hafnium chromium carbide (Hf2Cr2C3) (C2/m, monoclinic), (31-1) slab, top layer Cr, then Hf2C3 by DFT (r2SCAN) -> tensile surface stress averaged over directions 2.2 N/m
Ca-Sc-Rh compound CaSc4Rh5 (P4/mmm, tetragonal), (101) slab, top layer ScRh, then ScRh and CaRh by DFT (r2SCAN) -> tensile surface stress averaged over directions 0.6 N/m
SrYScTe4 (P2/m), (111) surface, ending in Te over SrYScTe2 by r2SCAN+rVV10 -> tensile surface stress averaged over directions 0.6 N/m
Y-Mg-Cu compound YMg4Cu (Cmmm, orthorhombic), (100) slab, top layer 2 Mg, then 2 Mg, Y, 2 Cu and 2 Mg by DFT (r2SCAN) -> tensile surface stress averaged over directions 0.7 N/m
La-Pt-Al compound LaPtAl (Pnma, orthorhombic), (100) slab, top layer La, then Al by DFT (r2SCAN) -> tensile surface stress averaged over directions 1.8 N/m
holmium cobalt germanide (Ho3Co2Ge3) (Cmcm, orthorhombic), (010) slab, top layer 2 Ho, then 2 Ge by DFT (r2SCAN) -> tensile surface stress averaged over directions 1.2 N/m
Y2Mn2B2C (C2/m), (20-1) surface, ending in half a plane of C over Y by DFT (r2SCAN) -> tensile surface stress averaged over directions 1.4 N/m
Ti-Pt-Ga compound Ti3PtGa2 (P4/mmm, tetragonal), (100) slab, top layer half a layer of PtGa2, then 3 Ti by DFT (r2SCAN) -> tensile surface stress averaged over directions 2.1 N/m
Y2Mg17 (R-3m), (01-12) surface, ending in half a plane of Mg over 3 Mg and 3 Mg by DFT (r2SCAN) -> tensile surface stress averaged over directions 0.5 N/m
VCr2Ga (Ama2), (010) surface, ending in half a plane of Ga over VCr by DFT (r2SCAN) -> tensile surface stress averaged over directions 1.4 N/m
Fe-Pd compound Fe3Pd4 (C2/m, monoclinic), (100) slab, top layer Fe, then Pd by DFT (r2SCAN) -> tensile surface stress averaged over directions 0.9 N/m
rock-salt CdSe(111) surface, top layer half a layer of Se, then Cd by DFT (r2SCAN) -> tensile surface stress averaged over directions 0.0 N/m
Ni-Ga compound NiGa5 (I4/mcm, tetragonal), (001) slab, top layer half a layer of Ga, then 2 Ga by DFT (r2SCAN) -> tensile surface stress averaged over directions 1.6 N/m
BaRu2O6 (P-31m), (0001) surface, ending in half a plane of Ba over 3 O by DFT (r2SCAN) -> tensile surface stress averaged over directions -0.5 N/m
ZrAl3-type MnPd3(101) surface, top layer half a layer of Pd, then Mn, Pd and Pd by DFT (r2SCAN) -> tensile surface stress averaged over directions 1.5 N/m
Sr-Mg-Ag compound SrMg4Ag2 (P42/mnm, tetragonal), (211) slab, top layer Mg, then MgAg by DFT (r2SCAN) -> tensile surface stress averaged over directions 0.4 N/m
silver magnesium tin sulfide (Ag2MgSnS4) (P-42m, tetragonal), (001) slab, top layer half a layer of Ag, then 2 S by DFT (r2SCAN) -> tensile surface stress averaged over directions -0.1 N/m
rock-salt LaN (Fm-3m), (100) surface, ending in LaN over LaN by DFT (r2SCAN) -> tensile surface stress averaged over directions 2.3 N/m
ZnNi2O3(O2) (C2/m, monoclinic), (001) slab, top layer NiO, then O by DFT (r2SCAN) -> tensile surface stress averaged over directions 1.3 N/m
HgSn3SbP(10-1) surface (P21/m, monoclinic), top layer Hg, then Sn by r2SCAN+rVV10 -> tensile surface stress averaged over directions -0.5 N/m
yttrium cobalt germanide (Y3Co2Ge3) (Cmcm, orthorhombic), (010) slab, top layer 2 Y, then 2 Ge by DFT (r2SCAN) -> tensile surface stress averaged over directions 1.2 N/m
Nd7S6Cl9 (P2/c), (100) surface, ending in half a plane of Cl over Cl and Nd by r2SCAN+rVV10 (remark: 4f levels left out) -> tensile surface stress averaged over directions 0.1 N/m
half-Heusler MgCuSb(100) surface, top layer half a layer of Cu, then MgSb by DFT (r2SCAN) -> tensile surface stress averaged over directions -0.2 N/m
YSc3O (P21/c), (001) surface, ending in 0.5 Y (out of YSc) over Y0.5Sc (out of YSc), Sc2O, Sc2O, YSc, YSc and Sc2O by DFT (r2SCAN) -> tensile surface stress averaged over directions 0.9 N/m